Calculations on tetragonal CaAg4Zn2 (I4/mmm) with PET-OMat-S (machine-learned potential) yield a softest optical mode frequency at q = 0 (negative if unstable) of 49.76 cm-1.
Calculations on monoclinic TiTa2W4 (C2/m) with EAM (force field) yield a softest optical mode frequency at q = 0 (negative if unstable) of 102.6 cm-1.
Calculations on monoclinic InGa3Al2N6 (C2) with PET-OMAD-S (machine-learned potential) yield a softest optical mode frequency at q = 0 (negative if unstable) of 135.8 cm-1.
Calculations on monoclinic Fe5Ga (C2/m) with MACE-MPA-0 (machine-learned potential) yield a softest optical mode frequency at q = 0 (negative if unstable) of 136.3 cm-1.
With PBEsol, we obtain for tetragonal CaAg4P2 (P42/mnm) a softest optical mode frequency at q = 0 (negative if unstable) of 58.13 cm-1.
Calculations on orthorhombic FrGaP (Immm) with PET-MAD-S 1.6 (machine-learned potential) yield a softest optical mode frequency at q = 0 (negative if unstable) of 31.97 cm-1.
With PET-MAD-S 1.6+D3(BJ) (machine-learned potential), we obtain for cubic CaYIr (F-43m) a softest optical mode frequency at q = 0 (negative if unstable) of 134.5 cm-1.
Calculations on monoclinic Pt5Cu (C2/m) with MACE-MPA-0 (machine-learned potential) yield a softest optical mode frequency at q = 0 (negative if unstable) of 74.86 cm-1.
Calculations on monoclinic NaLiZnSe2 (C2/m) with PBEsol yield a softest optical mode frequency at q = 0 (negative if unstable) of 52.22 cm-1.
With PBEsol, we obtain for hexagonal CaCuAs (P-6m2) a softest optical mode frequency at q = 0 (negative if unstable) of 111.5 cm-1.
Calculations on tetragonal SrRuSi3 (I4mm) with PET-OMAD-S (machine-learned potential) yield a softest optical mode frequency at q = 0 (negative if unstable) of 136.2 cm-1.
With PBEsol, we obtain for trigonal CsPdO6I (P312) a softest optical mode frequency at q = 0 (negative if unstable) of 51.91 cm-1.
With PET-OMat-S (machine-learned potential), we obtain for orthorhombic Sc2IrCoGa4 (Amm2) a softest optical mode frequency at q = 0 (negative if unstable) of 81.07 cm-1.
Calculations on orthorhombic Mg3Y2Co2 (Cmmm) with PBEsol yield a softest optical mode frequency at q = 0 (negative if unstable) of 94.35 cm-1.
With PBEsol, we obtain for Ga2SiS (I-42d) a softest optical mode frequency at q = 0 (negative if unstable) of 78.79 cm-1.
With SevenNet-0 (machine-learned potential), we obtain for tetragonal Rh2Co3 (I4/mmm) a softest optical mode frequency at q = 0 (negative if unstable) of 91.12 cm-1.
With PET-OMAD-S (machine-learned potential), we obtain for orthorhombic Pd6Cu5Ge (Cmmm) a softest optical mode frequency at q = 0 (negative if unstable) of 25.73 cm-1.
With PBEsol, we obtain for tetragonal TaPd5Zn4 (P4/mmm) a softest optical mode frequency at q = 0 (negative if unstable) of 50.71 cm-1.
Calculations on tetragonal ScNiAlN (P4/nmm) with PET-OMat-S (machine-learned potential) yield a softest optical mode frequency at q = 0 (negative if unstable) of 134.8 cm-1.
Calculations on tetragonal MgSc3In2 (P4/mmm) with PBEsol yield a softest optical mode frequency at q = 0 (negative if unstable) of 81.38 cm-1.
With PBEsol, we obtain for hexagonal Ca2Cu3Ga (P63/mmc) a softest optical mode frequency at q = 0 (negative if unstable) of 86.38 cm-1.
Calculations on LiLaAg2P2 (P-3m1) with PET-OMAD-S (machine-learned potential) yield a softest optical mode frequency at q = 0 (negative if unstable) of 72.28 cm-1.
Calculations on NiCuTe (P4/nmm) with PET-OMat-S (machine-learned potential) yield a softest optical mode frequency at q = 0 (negative if unstable) of 64.89 cm-1.
With PBEsol, we obtain for rhombohedral Bi2AsS (R-3m) a softest optical mode frequency at q = 0 (negative if unstable) of 52.03 cm-1.